Relaxed structures from a DFT study of C on Si's site at the Si core of the basal 30° Shockley partial in SiC (P63mc)

They can include metastable forms and reference structures, such as a clean host or a free molecule. Learned potentials proposed many of the starting structures, and made any amorphous part.

The defect in the perfect supercell (C449Si447, charge +2), relaxed in r2SCAN:
896
Lattice="18.6574 -20.1532 -1.5388 18.6574 20.1532 1.5388 0 0 12.3107" pbc="T T T"
C 18.658 -20.147 -1.536
Si 17.78 -17.685 -0.015
C 17.778 -15.775 -0.014
Si 15.998 -15.131 -0.004
Si 21.316 -15.131 -0.004
C 15.997 -13.239 0
C 21.32 -13.239 -0.003
Si 14.218 -12.602 -0.001
Si 19.545 -12.604 -0.002
Si 24.876 -12.597 -0.001
C 14.217 -10.707 0
C 19.546 -10.709 0
C 24.877 -10.703 0
Si 10.662 -10.078 0.001
Si 15.993 -10.082 0.001
Si 21.323 -10.082 0
Si 26.654 -10.078 0.001
C 10.66 -8.19 0
C 15.992 -8.193 0
C 21.323 -8.193 0
C 26.654 -8.19 0
Si 7.106 -7.556 0.001
Si 12.438 -7.559 0.001
Si 17.769 -7.561 0.001
Si 23.1 -7.56 0.001
Si 28.432 -7.557 0.001
C 7.103 -5.662 0
C 12.436 -5.665 0
C 17.768 -5.666 0
C 23.1 -5.665 0
C 28.432 -5.663 0
Si 5.326 -5.035 -0.001
Si 10.658 -5.039 -0.001
Si 15.991 -5.041 -0.001
Si 21.323 -5.041 -0.001
Si 26.655 -5.04 -0.001
Si 31.987 -5.037 -0.001
C 10.658 -3.151 0
C 15.991 -3.152 0
C 21.323 -3.152 0
C 26.657 -3.151 0
C 5.325 -3.148 0
C 31.991 -3.15 0
Si 3.549 -2.511 -0.001
Si 8.88 -2.519 -0.001
Si 14.213 -2.52 -0.001
Si 19.546 -2.521 -0.001
Si 24.879 -2.52 -0.001
Si 30.214 -2.519 -0.001
C 3.554 -0.62 0
C 8.879 -0.625 0
C 14.213 -0.626 0
C 19.546 -0.626 0
C 24.88 -0.626 0
C 30.22 -0.625 0
C 35.741 -0.556 0
Si 5.327 0.002 0.001
Si 10.658 -0.001 0.001
Si 15.991 -0.002 0.001
Si 21.324 -0.001 0.001
Si 26.659 -0.001 0.001
Si 32.001 0.001 0.001
C 0.788 -0.556 1.367
C 18.658 -18.267 1.54
Si 20.434 -17.638 1.539
C 15.107 -15.743 1.538
C 20.435 -15.747 1.54
Si 18.657 -15.132 1.532
C 13.328 -13.23 1.539
C 18.656 -13.24 1.536
C 23.987 -13.23 1.538
Si 16.881 -12.603 1.537
Si 22.209 -12.602 1.536
C 11.55 -10.703 1.539
C 16.881 -10.707 1.539
C 22.21 -10.707 1.538
Si 13.328 -10.08 1.54
Si 18.658 -10.082 1.539
Si 23.988 -10.08 1.539
C 7.994 -8.188 1.539
C 13.326 -8.191 1.538
C 18.657 -8.193 1.539
C 23.988 -8.191 1.539
C 29.32 -8.188 1.539
Si 9.772 -7.558 1.539
Si 15.104 -7.56 1.539
Si 20.434 -7.561 1.539
Si 25.766 -7.559 1.539
C 9.77 -5.663 1.539
C 15.102 -5.665 1.539
C 20.434 -5.666 1.539
C 25.766 -5.664 1.539
C 31.098 -5.662 1.538
Si 7.992 -5.038 1.538
Si 13.325 -5.04 1.538
Si 18.657 -5.041 1.538
Si 23.989 -5.04 1.538
Si 29.321 -5.038 1.538
C 13.324 -3.152 1.539
C 18.657 -3.153 1.539
C 23.99 -3.152 1.539
C 29.324 -3.15 1.538
C 7.991 -3.15 1.539
Si 6.213 -2.518 1.538
Si 11.546 -2.52 1.538
Si 16.879 -2.521 1.538
Si 22.212 -2.521 1.538
Si 27.546 -2.519 1.538
Si 32.885 -2.515 1.532
C 6.212 -0.624 1.539
C 11.546 -0.626 1.54
C 16.88 -0.626 1.539
C 22.213 -0.626 1.539
C 27.549 -0.625 1.538
C 32.913 -0.623 1.521
Si 2.624 0.008 1.504
Si 7.991 -0.001 1.54
Si 13.325 -0.001 1.54
Si 18.658 -0.002 1.54
Si 23.991 -0.001 1.54
Si 29.328 -0.001 1.538
Si 34.705 0.007 1.524
C 2.664 1.887 1.539
C 7.992 1.887 1.539
C 13.325 1.887 1.539
C 18.657 1.887 1.539
C 23.99 1.887 1.539
C 29.323 1.887 1.538
C 34.652 1.886 1.539
Si 4.439 2.518 1.538
Si 9.771 2.519 1.54
Si 15.103 2.519 1.54
Si 20.435 2.519 1.54
Si 25.767 2.519 1.539
Si 31.1 2.518 1.539
C 4.439 4.41 1.537
C 9.771 4.413 1.539
C 15.103 4.413 1.539
C 20.434 4.413 1.539
C 25.766 4.413 1.539
C 31.097 4.412 1.539
Si 7.994 5.037 1.538
Si 13.325 5.038 1.538
Si 18.657 5.038 1.538
Si 23.988 5.038 1.538
Si 29.32 5.037 1.538
C 7.995 6.925 1.539
C 13.326 6.926 1.539
C 18.657 6.927 1.539
C 23.988 6.926 1.539
C 29.32 6.925 1.539
Si 11.549 7.558 1.538
Si 16.88 7.559 1.538
Si 22.211 7.558 1.538
Si 27.542 7.557 1.538
C 11.551 9.452 1.539
C 16.881 9.453 1.539
C 22.211 9.453 1.539
C 27.542 9.452 1.539
Si 13.328 10.078 1.54
Si 18.658 10.078 1.54
Si 23.987 10.078 1.54
C 13.329 11.966 1.539
C 18.657 11.967 1.539
C 23.985 11.968 1.539
Si 15.106 12.6 1.54
Si 20.435 12.598 1.54
C 15.107 14.496 1.539
C 20.434 14.491 1.539
Si 18.657 15.107 1.538
C 18.658 16.982 1.539
Si 16.924 17.668 1.538
Si 37.304 0.008 3.032
Si 19.524 17.668 3.041
Si 17.77 -17.637 3.078
C 17.77 -15.744 3.076
Si 15.993 -15.118 3.076
Si 21.321 -15.118 3.077
C 15.993 -13.231 3.078
C 21.322 -13.231 3.077
Si 14.216 -12.598 3.077
Si 19.544 -12.603 3.075
Si 24.875 -12.597 3.077
C 14.215 -10.704 3.078
C 19.545 -10.708 3.077
C 24.876 -10.703 3.078
Si 10.662 -10.078 3.079
Si 15.993 -10.081 3.078
Si 21.322 -10.082 3.078
Si 26.654 -10.078 3.079
C 10.66 -8.19 3.078
C 15.992 -8.192 3.078
C 21.323 -8.193 3.077
C 26.654 -8.19 3.078
Si 7.106 -7.556 3.078
Si 12.438 -7.559 3.078
Si 17.769 -7.561 3.078
Si 23.1 -7.56 3.078
Si 28.432 -7.557 3.078
C 7.103 -5.661 3.077
C 12.436 -5.665 3.077
C 17.768 -5.666 3.078
C 23.1 -5.665 3.077
C 28.433 -5.663 3.077
Si 5.325 -5.035 3.076
Si 10.658 -5.039 3.077
Si 15.991 -5.041 3.077
Si 21.323 -5.041 3.077
Si 26.655 -5.039 3.077
Si 31.988 -5.035 3.075
C 10.657 -3.151 3.078
C 15.991 -3.152 3.078
C 21.324 -3.152 3.078
C 26.657 -3.151 3.077
C 5.321 -3.147 3.076
C 31.993 -3.147 3.074
Si 3.54 -2.515 3.072
Si 8.879 -2.519 3.077
Si 14.213 -2.52 3.077
Si 19.546 -2.521 3.077
Si 24.879 -2.52 3.077
Si 30.215 -2.518 3.074
C 3.515 -0.623 3.058
C 8.879 -0.625 3.078
C 14.213 -0.626 3.078
C 19.547 -0.626 3.078
C 24.881 -0.626 3.078
C 30.224 -0.624 3.072
C 35.538 -0.62 3.081
Si 5.309 0 3.069
Si 10.657 -0.001 3.079
Si 15.991 -0.002 3.079
Si 21.325 -0.002 3.079
Si 26.659 -0.001 3.078
Si 32.007 -0.001 3.07
C 5.324 1.886 3.076
C 10.658 1.887 3.078
C 15.991 1.887 3.078
C 21.324 1.887 3.078
C 26.656 1.887 3.077
C 31.991 1.886 3.075
Si 7.103 2.518 3.078
Si 12.436 2.519 3.079
Si 17.769 2.519 3.079
Si 23.101 2.519 3.078
Si 28.434 2.518 3.078
Si 33.767 2.517 3.078
C 7.105 4.412 3.077
C 12.437 4.413 3.078
C 17.768 4.413 3.078
C 23.1 4.413 3.077
C 28.432 4.412 3.077
Si 5.327 5.036 3.076
Si 10.659 5.037 3.077
Si 15.991 5.038 3.077
Si 21.323 5.038 3.077
Si 26.654 5.037 3.077
Si 31.987 5.035 3.076
C 10.661 6.926 3.078
C 15.992 6.927 3.078
C 21.323 6.926 3.078
C 26.654 6.926 3.078
Si 8.884 7.557 3.077
Si 14.215 7.558 3.077
Si 19.546 7.559 3.077
Si 24.876 7.558 3.077
Si 30.208 7.556 3.077
C 8.885 9.451 3.078
C 14.216 9.453 3.078
C 19.546 9.453 3.078
C 24.876 9.453 3.078
Si 10.662 10.077 3.079
Si 15.993 10.078 3.079
Si 21.323 10.078 3.079
Si 26.653 10.077 3.079
C 15.993 11.967 3.077
C 21.322 11.966 3.078
Si 12.44 12.598 3.078
Si 17.77 12.598 3.079
Si 23.097 12.6 3.078
C 17.77 14.492 3.078
C 23.093 14.497 3.077
Si 15.998 15.126 3.072
Si 21.314 15.126 3.075
C 16.006 17.021 3.068
C 21.307 17.021 3.073
C 18.658 -18.268 4.617
Si 20.434 -17.635 4.617
C 15.105 -15.741 4.616
C 20.434 -15.742 4.616
Si 18.657 -15.119 4.616
C 13.327 -13.229 4.617
C 18.657 -13.232 4.617
C 23.987 -13.229 4.617
Si 16.88 -12.599 4.616
Si 22.209 -12.599 4.616
C 11.55 -10.703 4.617
C 16.88 -10.705 4.617
C 22.211 -10.705 4.617
Si 13.327 -10.079 4.618
Si 18.658 -10.082 4.618
Si 23.988 -10.079 4.617
C 7.994 -8.188 4.616
C 13.326 -8.191 4.617
C 18.658 -8.193 4.617
C 23.988 -8.191 4.616
C 29.32 -8.188 4.616
Si 9.772 -7.558 4.617
Si 15.104 -7.56 4.617
Si 20.435 -7.561 4.617
Si 25.766 -7.558 4.617
C 9.769 -5.663 4.616
C 15.102 -5.665 4.616
C 20.434 -5.666 4.616
C 25.767 -5.664 4.616
C 31.1 -5.66 4.615
Si 7.992 -5.038 4.615
Si 13.324 -5.04 4.616
Si 18.657 -5.041 4.616
Si 23.989 -5.04 4.615
Si 29.322 -5.038 4.615
C 13.324 -3.152 4.617
C 18.657 -3.153 4.617
C 23.99 -3.152 4.617
C 7.989 -3.15 4.616
C 29.325 -3.149 4.615
Si 6.21 -2.518 4.614
Si 11.546 -2.52 4.616
Si 16.879 -2.521 4.616
Si 22.212 -2.521 4.616
Si 27.547 -2.519 4.615
Si 32.877 -2.517 4.615
C 0.884 -0.622 4.59
C 6.201 -0.624 4.612
C 11.545 -0.626 4.618
C 16.88 -0.626 4.617
C 22.214 -0.626 4.617
C 27.55 -0.625 4.615
C 32.879 -0.624 4.616
Si 2.657 0.001 4.612
Si 7.985 -0.001 4.615
Si 13.324 -0.001 4.618
Si 18.658 -0.002 4.618
Si 23.992 -0.001 4.618
Si 29.329 -0.001 4.614
Si 34.654 0.002 4.618
C 2.663 1.887 4.616
C 7.99 1.887 4.616
C 13.324 1.887 4.617
C 18.657 1.887 4.617
C 23.99 1.887 4.617
C 29.323 1.886 4.615
C 34.651 1.887 4.617
Si 4.439 2.519 4.617
Si 9.769 2.518 4.617
Si 15.102 2.519 4.617
Si 20.435 2.519 4.617
Si 25.768 2.518 4.617
Si 31.1 2.517 4.616
C 4.441 4.412 4.616
C 9.77 4.412 4.616
C 15.102 4.413 4.617
C 20.434 4.413 4.616
C 25.766 4.413 4.616
C 31.098 4.411 4.615
Si 7.993 5.037 4.615
Si 13.325 5.038 4.616
Si 18.657 5.038 4.616
Si 23.988 5.038 4.615
Si 29.32 5.036 4.615
C 7.995 6.925 4.617
C 13.326 6.926 4.617
C 18.657 6.927 4.617
C 23.988 6.926 4.617
C 29.32 6.925 4.617
Si 11.549 7.558 4.616
Si 16.88 7.559 4.616
Si 22.211 7.558 4.616
Si 27.542 7.557 4.616
C 11.551 9.453 4.617
C 16.881 9.454 4.617
C 22.211 9.453 4.617
C 27.542 9.451 4.617
Si 13.328 10.078 4.617
Si 18.658 10.078 4.618
Si 23.988 10.078 4.617
C 13.329 11.967 4.616
C 18.658 11.967 4.617
C 23.986 11.966 4.616
Si 15.106 12.601 4.616
Si 20.434 12.6 4.616
C 15.109 14.498 4.613
C 20.433 14.496 4.615
Si 18.66 15.127 4.609
C 18.661 17.022 4.604
Si 16.883 17.643 4.615
Si 19.545 17.639 6.148
Si 17.77 -17.637 6.157
C 17.77 -15.744 6.156
Si 15.993 -15.118 6.155
Si 21.321 -15.119 6.154
C 15.993 -13.231 6.156
C 21.322 -13.231 6.156
Si 14.216 -12.598 6.155
Si 19.544 -12.603 6.156
Si 24.875 -12.597 6.155
C 14.215 -10.704 6.156
C 19.545 -10.708 6.157
C 24.876 -10.703 6.156
Si 10.662 -10.078 6.157
Si 15.993 -10.081 6.157
Si 21.322 -10.082 6.157
Si 26.654 -10.078 6.156
C 10.66 -8.19 6.155
C 15.992 -8.192 6.156
C 21.323 -8.193 6.156
C 26.655 -8.189 6.155
Si 7.106 -7.557 6.156
Si 12.438 -7.559 6.156
Si 17.769 -7.561 6.156
Si 23.1 -7.56 6.156
Si 28.432 -7.557 6.156
C 7.104 -5.663 6.155
C 12.436 -5.664 6.155
C 17.768 -5.666 6.155
C 23.1 -5.665 6.155
C 28.433 -5.662 6.155
Si 5.327 -5.038 6.154
Si 10.658 -5.039 6.155
Si 15.991 -5.041 6.154
Si 21.323 -5.041 6.154
Si 26.655 -5.039 6.154
Si 31.987 -5.036 6.154
C 10.656 -3.151 6.156
C 15.991 -3.152 6.156
C 21.324 -3.152 6.155
C 26.658 -3.151 6.155
C 5.325 -3.15 6.155
C 31.989 -3.149 6.155
Si 3.548 -2.518 6.155
Si 8.877 -2.519 6.155
Si 14.213 -2.52 6.155
Si 19.546 -2.521 6.155
Si 24.88 -2.52 6.155
Si 30.212 -2.518 6.155
C 3.542 -0.624 6.156
C 8.872 -0.625 6.156
C 14.213 -0.626 6.156
C 19.547 -0.626 6.156
C 24.882 -0.626 6.156
C 30.213 -0.625 6.155
C 35.54 -0.623 6.156
Si -0.001 0 6.157
Si 5.32 0 6.157
Si 10.654 -0.001 6.157
Si 15.991 -0.002 6.157
Si 21.325 -0.001 6.156
Si 26.661 -0.001 6.156
Si 31.989 0 6.156
C 5.326 1.887 6.155
C 10.657 1.887 6.155
C 15.991 1.887 6.155
C 21.324 1.887 6.155
C 26.657 1.887 6.155
C 31.987 1.887 6.155
Si 7.104 2.518 6.156
Si 12.435 2.518 6.156
Si 17.769 2.519 6.156
Si 23.101 2.519 6.156
Si 28.435 2.518 6.156
Si 33.763 2.519 6.156
C 7.106 4.412 6.155
C 12.436 4.413 6.155
C 17.768 4.413 6.155
C 23.1 4.413 6.155
C 28.433 4.412 6.155
Si 5.329 5.037 6.154
Si 10.659 5.037 6.154
Si 15.991 5.038 6.154
Si 21.323 5.038 6.154
Si 26.655 5.037 6.154
Si 31.985 5.036 6.154
C 10.661 6.926 6.156
C 15.992 6.927 6.156
C 21.323 6.926 6.155
C 26.654 6.925 6.155
Si 8.883 7.557 6.155
Si 14.215 7.559 6.155
Si 19.545 7.559 6.155
Si 24.877 7.558 6.154
Si 30.207 7.556 6.155
C 8.885 9.451 6.156
C 14.216 9.454 6.156
C 19.546 9.454 6.156
C 24.876 9.452 6.155
Si 10.662 10.077 6.156
Si 15.993 10.08 6.156
Si 21.323 10.078 6.156
Si 26.653 10.076 6.156
C 15.994 11.97 6.154
C 21.322 11.967 6.155
Si 12.441 12.598 6.156
Si 17.771 12.602 6.155
Si 23.099 12.598 6.156
C 17.773 14.499 6.152
C 23.097 14.492 6.155
Si 15.995 15.12 6.153
Si 21.321 15.117 6.154
C 15.996 17.007 6.154
C 21.32 17.004 6.154
C 18.657 -18.267 7.693
Si 20.434 -17.638 7.696
C 15.107 -15.743 7.695
C 20.435 -15.747 7.693
Si 18.657 -15.132 7.699
C 13.328 -13.23 7.694
C 18.656 -13.24 7.698
C 23.987 -13.23 7.695
Si 16.881 -12.603 7.694
Si 22.209 -12.602 7.696
C 11.55 -10.703 7.695
C 16.881 -10.707 7.695
C 22.21 -10.707 7.696
Si 13.328 -10.08 7.696
Si 18.658 -10.082 7.696
Si 23.988 -10.08 7.696
C 7.994 -8.188 7.694
C 13.326 -8.191 7.694
C 18.657 -8.193 7.694
C 23.988 -8.191 7.694
C 29.321 -8.188 7.694
Si 9.772 -7.558 7.695
Si 15.104 -7.56 7.695
Si 20.434 -7.561 7.695
Si 25.766 -7.558 7.695
C 9.769 -5.663 7.694
C 15.102 -5.666 7.694
C 20.434 -5.666 7.694
C 25.767 -5.664 7.694
C 31.1 -5.66 7.695
Si 7.992 -5.038 7.694
Si 13.324 -5.04 7.693
Si 18.657 -5.041 7.693
Si 23.989 -5.04 7.693
Si 29.322 -5.038 7.694
C 13.324 -3.152 7.694
C 18.657 -3.153 7.694
C 23.99 -3.152 7.694
C 7.989 -3.15 7.695
C 29.325 -3.149 7.696
Si 6.21 -2.518 7.695
Si 11.546 -2.52 7.693
Si 16.879 -2.521 7.693
Si 22.212 -2.521 7.693
Si 27.547 -2.519 7.694
Si 32.877 -2.517 7.694
C 0.884 -0.623 7.722
C 6.201 -0.624 7.7
C 11.545 -0.626 7.694
C 16.88 -0.626 7.694
C 22.214 -0.626 7.694
C 27.55 -0.625 7.696
C 32.879 -0.624 7.695
Si 2.657 0.001 7.701
Si 7.985 -0.001 7.698
Si 13.324 -0.001 7.695
Si 18.658 -0.002 7.695
Si 23.992 -0.001 7.695
Si 29.33 -0.001 7.698
Si 34.654 0.002 7.695
C 2.663 1.887 7.694
C 7.99 1.887 7.695
C 13.324 1.887 7.694
C 18.657 1.887 7.694
C 23.99 1.887 7.694
C 29.323 1.886 7.695
C 34.651 1.888 7.693
Si 4.439 2.519 7.696
Si 9.769 2.518 7.695
Si 15.102 2.519 7.695
Si 20.435 2.519 7.695
Si 25.768 2.518 7.695
Si 31.1 2.517 7.696
C 4.441 4.412 7.694
C 9.77 4.413 7.694
C 15.102 4.413 7.694
C 20.434 4.413 7.694
C 25.766 4.413 7.694
C 31.098 4.411 7.695
Si 7.993 5.037 7.694
Si 13.325 5.038 7.693
Si 18.657 5.038 7.693
Si 23.988 5.038 7.693
Si 29.321 5.036 7.694
C 7.995 6.925 7.695
C 13.326 6.927 7.694
C 18.657 6.927 7.694
C 23.988 6.926 7.694
C 29.32 6.925 7.694
Si 11.549 7.558 7.694
Si 16.88 7.559 7.694
Si 22.211 7.558 7.693
Si 27.542 7.557 7.694
C 11.551 9.452 7.694
C 16.881 9.455 7.694
C 22.211 9.453 7.694
C 27.542 9.451 7.694
Si 13.328 10.078 7.695
Si 18.657 10.08 7.695
Si 23.988 10.077 7.695
C 13.329 11.967 7.694
C 18.657 11.969 7.694
C 23.987 11.965 7.694
Si 15.106 12.6 7.695
Si 20.434 12.599 7.695
C 15.108 14.494 7.694
C 20.434 14.493 7.694
Si 18.659 15.121 7.693
C 18.66 17.01 7.694
Si 16.883 17.637 7.694
Si 17.78 -17.686 9.25
C 17.778 -15.776 9.247
Si 15.998 -15.131 9.235
Si 21.316 -15.131 9.235
C 15.997 -13.24 9.234
C 21.32 -13.239 9.236
Si 14.218 -12.602 9.232
Si 19.545 -12.604 9.233
Si 24.876 -12.597 9.233
C 14.217 -10.707 9.233
C 19.546 -10.709 9.233
C 24.877 -10.703 9.233
Si 10.662 -10.078 9.234
Si 15.993 -10.082 9.234
Si 21.323 -10.081 9.235
Si 26.654 -10.078 9.234
C 10.66 -8.19 9.233
C 15.992 -8.193 9.233
C 21.323 -8.193 9.233
C 26.654 -8.19 9.233
Si 7.106 -7.556 9.234
Si 12.438 -7.559 9.234
Si 17.769 -7.561 9.234
Si 23.1 -7.56 9.234
Si 28.432 -7.557 9.234
C 7.103 -5.661 9.233
C 12.436 -5.665 9.233
C 17.768 -5.666 9.233
C 23.1 -5.665 9.233
C 28.433 -5.663 9.233
Si 5.325 -5.035 9.233
Si 10.658 -5.039 9.232
Si 15.991 -5.041 9.232
Si 21.323 -5.041 9.232
Si 26.655 -5.039 9.232
Si 31.988 -5.035 9.234
C 10.657 -3.151 9.233
C 15.991 -3.152 9.233
C 21.324 -3.152 9.233
C 26.657 -3.151 9.233
C 5.321 -3.147 9.235
C 31.993 -3.146 9.237
Si 3.54 -2.516 9.237
Si 8.879 -2.519 9.232
Si 14.213 -2.52 9.232
Si 19.546 -2.521 9.232
Si 24.879 -2.52 9.232
Si 30.215 -2.518 9.235
C 8.878 -0.625 9.233
C 14.213 -0.626 9.233
C 19.547 -0.626 9.233
C 24.881 -0.626 9.233
C 30.224 -0.624 9.239
C 35.538 -0.62 9.23
Si 5.309 -0.001 9.244
Si 10.657 -0.001 9.234
Si 15.991 -0.002 9.234
Si 21.325 -0.001 9.234
Si 26.659 -0.001 9.235
Si 32.007 -0.001 9.243
C 5.324 1.886 9.235
C 10.658 1.887 9.233
C 15.991 1.887 9.233
C 21.324 1.887 9.233
C 26.656 1.887 9.233
C 31.991 1.886 9.235
Si 7.103 2.517 9.235
Si 12.436 2.519 9.234
Si 17.769 2.519 9.234
Si 23.101 2.519 9.233
Si 28.434 2.518 9.234
Si 33.766 2.517 9.234
C 7.104 4.412 9.233
C 12.437 4.413 9.233
C 17.768 4.413 9.233
C 23.1 4.413 9.233
C 28.432 4.412 9.233
Si 5.327 5.036 9.233
Si 10.659 5.037 9.232
Si 15.991 5.038 9.232
Si 21.323 5.038 9.232
Si 26.654 5.037 9.232
Si 31.987 5.035 9.233
C 10.661 6.926 9.233
C 15.992 6.927 9.233
C 21.323 6.927 9.233
C 26.654 6.926 9.233
Si 8.884 7.557 9.232
Si 14.215 7.559 9.232
Si 19.545 7.559 9.232
Si 24.876 7.558 9.232
Si 30.208 7.556 9.233
C 8.885 9.451 9.233
C 14.216 9.454 9.233
C 19.546 9.454 9.233
C 24.876 9.452 9.233
Si 10.663 10.077 9.234
Si 15.993 10.08 9.234
Si 21.323 10.078 9.234
Si 26.653 10.076 9.234
C 15.994 11.97 9.234
C 21.322 11.967 9.233
Si 12.441 12.598 9.234
Si 17.771 12.602 9.235
Si 23.099 12.598 9.234
C 17.773 14.499 9.236
C 23.097 14.492 9.233
Si 15.995 15.12 9.233
Si 21.321 15.117 9.232
C 15.996 17.007 9.235
C 21.32 17.004 9.234
Si 19.545 17.639 9.239
C 3.516 -0.623 9.253
Si 37.303 0.007 9.282
C 18.658 -18.471 10.772
Si 20.415 -17.685 10.773
C 20.418 -15.775 10.772
C 15.103 -15.747 10.772
Si 18.657 -15.127 10.771
C 13.329 -13.231 10.772
C 18.657 -13.238 10.772
C 23.987 -13.23 10.772
Si 16.882 -12.604 10.771
Si 22.209 -12.602 10.771
C 11.551 -10.703 10.772
C 16.881 -10.708 10.772
C 22.211 -10.707 10.772
Si 13.328 -10.081 10.773
Si 18.658 -10.083 10.773
Si 23.988 -10.08 10.773
C 7.994 -8.188 10.772
C 13.326 -8.192 10.772
C 18.657 -8.194 10.772
C 23.988 -8.191 10.772
C 29.32 -8.188 10.772
Si 9.772 -7.558 10.773
Si 15.104 -7.56 10.773
Si 20.434 -7.561 10.773
Si 25.766 -7.559 10.773
C 9.77 -5.663 10.772
C 15.102 -5.666 10.772
C 20.434 -5.666 10.771
C 25.766 -5.664 10.771
C 31.098 -5.662 10.772
Si 7.992 -5.038 10.771
Si 13.325 -5.04 10.771
Si 18.657 -5.041 10.771
Si 23.989 -5.04 10.771
Si 29.321 -5.038 10.771
C 13.324 -3.152 10.772
C 18.657 -3.153 10.772
C 23.99 -3.152 10.772
C 29.324 -3.15 10.773
C 7.991 -3.15 10.772
Si 6.213 -2.518 10.771
Si 11.546 -2.52 10.771
Si 16.879 -2.521 10.771
Si 22.212 -2.521 10.771
Si 27.546 -2.519 10.771
Si 32.886 -2.515 10.777
C 6.212 -0.624 10.773
C 11.546 -0.626 10.772
C 16.88 -0.626 10.772
C 22.213 -0.626 10.772
C 27.549 -0.625 10.773
C 32.913 -0.623 10.79
Si 2.624 0.007 10.809
Si 7.991 -0.001 10.773
Si 13.325 -0.001 10.773
Si 18.658 -0.002 10.773
Si 23.991 -0.001 10.773
Si 29.328 -0.001 10.774
Si 34.705 0.008 10.789
C 2.664 1.886 10.772
C 7.992 1.887 10.772
C 13.325 1.887 10.772
C 18.657 1.887 10.772
C 23.99 1.887 10.772
C 29.323 1.887 10.772
C 34.652 1.886 10.771
Si 4.439 2.518 10.775
Si 9.771 2.519 10.773
Si 15.103 2.519 10.773
Si 20.435 2.519 10.773
Si 25.767 2.519 10.773
Si 31.1 2.518 10.773
C 4.439 4.41 10.773
C 9.771 4.413 10.772
C 15.103 4.413 10.772
C 20.434 4.413 10.771
C 25.766 4.413 10.771
C 31.097 4.412 10.772
Si 7.994 5.037 10.771
Si 13.325 5.038 10.771
Si 18.657 5.038 10.771
Si 23.988 5.038 10.771
Si 29.32 5.037 10.771
C 7.995 6.925 10.772
C 13.327 6.926 10.772
C 18.657 6.927 10.772
C 23.988 6.926 10.772
C 29.32 6.925 10.772
Si 11.55 7.558 10.771
Si 16.88 7.559 10.771
Si 22.211 7.558 10.771
Si 27.542 7.557 10.771
C 11.551 9.453 10.772
C 16.881 9.454 10.772
C 22.211 9.453 10.772
C 27.542 9.451 10.772
Si 13.328 10.078 10.773
Si 18.658 10.078 10.773
Si 23.988 10.078 10.773
C 13.329 11.967 10.772
C 18.658 11.967 10.772
C 23.986 11.966 10.773
Si 15.106 12.601 10.774
Si 20.434 12.6 10.773
C 15.109 14.498 10.775
C 20.433 14.496 10.773
Si 18.66 15.127 10.777
C 18.661 17.022 10.785
Si 16.883 17.643 10.772
C 0.788 -0.556 10.944
C 5.329 1.888 12.311
C 10.658 1.887 12.311
C 15.991 1.887 12.311
C 21.323 1.887 12.311
C 26.656 1.887 12.311
C 31.989 1.887 12.31
Si 7.106 2.519 12.312
Si 12.437 2.519 12.311
Si 17.769 2.519 12.311
Si 23.101 2.519 12.311
Si 28.433 2.519 12.311
Si 33.765 2.515 12.311
C 7.106 4.413 12.311
C 12.437 4.413 12.31
C 17.768 4.413 12.31
C 23.1 4.413 12.31
C 28.432 4.413 12.31
Si 5.328 5.036 12.31
Si 10.66 5.038 12.31
Si 15.991 5.038 12.31
Si 21.323 5.038 12.31
Si 26.654 5.037 12.31
Si 31.985 5.035 12.31
C 10.661 6.926 12.311
C 15.992 6.927 12.311
C 21.323 6.926 12.311
C 26.654 6.926 12.311
Si 8.884 7.557 12.31
Si 14.215 7.558 12.31
Si 19.545 7.559 12.31
Si 24.876 7.558 12.31
Si 30.208 7.556 12.31
C 8.885 9.451 12.311
C 14.216 9.453 12.311
C 19.546 9.453 12.311
C 24.876 9.453 12.311
Si 10.662 10.077 12.312
Si 15.993 10.078 12.312
Si 21.323 10.078 12.311
Si 26.653 10.077 12.312
C 15.993 11.967 12.311
C 21.322 11.966 12.31
Si 12.44 12.598 12.312
Si 17.77 12.598 12.311
Si 23.097 12.6 12.311
C 17.77 14.492 12.31
C 23.093 14.497 12.311
Si 15.998 15.126 12.315
Si 21.314 15.126 12.311
C 16.006 17.021 12.321
C 21.307 17.021 12.316
Si 19.524 17.668 12.346
